formula  case  theory  remark  shortest Mn-Si distance from the solute [Å]  shortest Mn-W distance from the solute [Å]  Bader charge of the Mn solute [e]  Hirshfeld magnetic moment of the Mn solute [μB]  Voronoi volume of the Mn solute [Å³]
Mn substituting for W at the coincidence interface of tetragonal WSi2(110) with Si-terminated 3C-SiC(111)  lowest-energy site, one solute atom per 0.71 nm², 4:9 surface unit cell match, twist angle 0.2°, SiC strain -1.7% and -2.5%  r2SCAN  an idealized interface, with no sites tried inside the SiC  2.38  3.07  -0.03  0.00  12.5